With RPBE, we obtain for NH3 adsorbed on bare Ir(111) (coverage 0.98 per nm², intact) a min. d(N–Ir), adsorbate N to surface Ir of 2.19 angstrom.